Within r2SCAN meta-GGA, Hf2TcIn in P4/mmm is found to have a cell volume per atom of 19.4 A^3/atom.